{"compound": "BiAgSr2", "space_group": "Fm-3m", "system": "(110) surface plane, 14.0 Å film", "method": "hybrid DFT (HSE06)", "remark": "doubtful: it includes the strain energy of another functional's geometry", "E_surf [J m-2]": 0.53}
{"compound": "Au3V", "space_group": "P4/nmm", "system": "(110) surface plane, 4.4 Å film", "method": "hybrid DFT (HSE06)", "remark": "doubtful: it includes the strain energy of another functional's geometry", "E_surf [J m-2]": 1.11}
{"compound": "Mn2Fe2PdNi3", "space_group": "P4/mmm", "system": "(110) surface, 9.3 Å film", "method": "PET-OMat-S (machine-learned potential)", "E_surf [J m-2]": 1.94}
{"compound": "GaCu2Zr", "space_group": "Fm-3m", "system": "(110) surface plane, 6.5 Å film", "method": "DFT-LDA", "remark": "doubtful: it includes the strain energy of another functional's geometry", "E_surf [J m-2]": 1.92}
{"compound": "CrScO4", "space_group": "I4_1/amd", "system": "(110) surface plane, 7.2 Å film", "method": "MACE-MPA-0 (machine-learned potential)", "E_surf [J m-2]": 0.56}
{"compound": "VNbO4", "space_group": "C2/m", "system": "(001) surface, 6.2 Å film", "method": "DFT (r2SCAN)", "E_surf [J m-2]": 0.85}
{"compound": "Hg5Se3Te2", "space_group": "Imm2", "system": "(010) surface, 11.1 Å film", "method": "optPBE-vdW", "remark": "doubtful: it includes the strain energy of another functional's geometry", "E_surf [J m-2]": 0.29}
{"compound": "Heusler Fe2TiSi", "system": "(110) surface plane, 8.0 Å film", "method": "r2SCAN+rVV10", "E_surf [J m-2]": 3.33}
{"compound": "TiNb2Si6", "space_group": "C222", "system": "(001) surface, 13.1 Å film", "method": "PET-OMat-S (machine-learned potential)", "E_surf [J m-2]": 1.87}
{"compound": "Rh4MoZr5", "space_group": "P4/mmm", "system": "(110) surface plane, 4.7 Å film", "method": "r2SCAN+SOC", "E_surf [J m-2]": 1.70}
{"compound": "InAlSb2", "space_group": "R3m", "system": "(11-20) surface, 6.7 Å film", "method": "DFT (r2SCAN)", "E_surf [J m-2]": 0.55}
{"compound": "CaSb", "space_group": "R3m", "system": "(11-20) surface plane, 4.8 Å film", "method": "r2SCAN+SOC", "remark": "doubtful: it includes the strain energy of another functional's geometry", "E_surf [J m-2]": 0.67}